{"formula": "Li2B4O7", "sg": "I41cd", "xc": "r2SCAN meta-GGA", "single-axis rms displacement u_rms (Li, 298 K) [angstrom]": 0.130, "single-axis rms displacement u_rms (B, 298 K) [angstrom]": 0.079, "single-axis rms displacement u_rms (O, 298 K) [angstrom]": 0.089}
{"formula": "Pt3Co13", "sg": "P-6m2", "xc": "r2SCAN meta-GGA", "single-axis rms displacement u_rms (Co, 298 K) [angstrom]": 0.077, "single-axis rms displacement u_rms (Pt, 298 K) [angstrom]": 0.066}
{"formula": "CaAsP2", "sg": "P-1", "xc": "r2SCAN meta-GGA", "single-axis rms displacement u_rms (Ca, 298 K) [angstrom]": 0.107, "single-axis rms displacement u_rms (As, 298 K) [angstrom]": 0.095, "single-axis rms displacement u_rms (P, 298 K) [angstrom]": 0.093}
{"formula": "BiNiO(AsO4)", "sg": "P-1", "xc": "r²SCAN+U", "single-axis rms displacement u_rms (Bi, 298 K) [angstrom]": 0.081, "single-axis rms displacement u_rms (Ni, 298 K) [angstrom]": 0.077, "single-axis rms displacement u_rms (As, 298 K) [angstrom]": 0.071, "single-axis rms displacement u_rms (O, 298 K) [angstrom]": 0.093}
{"formula": "Bi2Se3O9", "sg": "P21/c", "xc": "r2SCAN meta-GGA", "single-axis rms displacement u_rms (Bi, 298 K) [angstrom]": 0.104, "single-axis rms displacement u_rms (Se, 298 K) [angstrom]": 0.103, "single-axis rms displacement u_rms (O, 298 K) [angstrom]": 0.126}
{"formula": "Rb2CaH4", "sg": "I4/mmm", "xc": "r2SCAN meta-GGA", "single-axis rms displacement u_rms (Rb, 298 K) [angstrom]": 0.158, "single-axis rms displacement u_rms (Ca, 298 K) [angstrom]": 0.116, "single-axis rms displacement u_rms (H, 298 K) [angstrom]": 0.212}
{"formula": "Ba4OF6", "sg": "P42/nmc", "xc": "r2SCAN meta-GGA", "single-axis rms displacement u_rms (Ba, 298 K) [angstrom]": 0.098, "single-axis rms displacement u_rms (O, 298 K) [angstrom]": 0.109, "single-axis rms displacement u_rms (F, 298 K) [angstrom]": 0.123}
{"formula": "Ga4MnZnSe8", "sg": "P-4", "xc": "r²SCAN+rVV10", "single-axis rms displacement u_rms (Zn, 298 K) [angstrom]": 0.113, "single-axis rms displacement u_rms (Mn, 298 K) [angstrom]": 0.115, "single-axis rms displacement u_rms (Ga, 298 K) [angstrom]": 0.102, "single-axis rms displacement u_rms (Se, 298 K) [angstrom]": 0.102}
{"formula": "LaOSe", "sg": "Cmce", "xc": "r2SCAN meta-GGA", "single-axis rms displacement u_rms (La, 298 K) [angstrom]": 0.076, "single-axis rms displacement u_rms (O, 298 K) [angstrom]": 0.089, "single-axis rms displacement u_rms (Se, 298 K) [angstrom]": 0.109}
{"formula": "GaCaBaF7", "sg": "P2/c", "xc": "r2SCAN meta-GGA", "single-axis rms displacement u_rms (Ba, 298 K) [angstrom]": 0.100, "single-axis rms displacement u_rms (Ca, 298 K) [angstrom]": 0.087, "single-axis rms displacement u_rms (Ga, 298 K) [angstrom]": 0.082, "single-axis rms displacement u_rms (F, 298 K) [angstrom]": 0.118}
{"formula": "scheelite WCaO4", "xc": "r2SCAN meta-GGA", "single-axis rms displacement u_rms (Ca, 298 K) [angstrom]": 0.084, "single-axis rms displacement u_rms (W, 298 K) [angstrom]": 0.076, "single-axis rms displacement u_rms (O, 298 K) [angstrom]": 0.097}
{"formula": "Ca2InSbO6", "sg": "P21/c", "xc": "r2SCAN meta-GGA", "single-axis rms displacement u_rms (Ca, 298 K) [angstrom]": 0.082, "single-axis rms displacement u_rms (In, 298 K) [angstrom]": 0.061, "single-axis rms displacement u_rms (Sb, 298 K) [angstrom]": 0.053, "single-axis rms displacement u_rms (O, 298 K) [angstrom]": 0.084}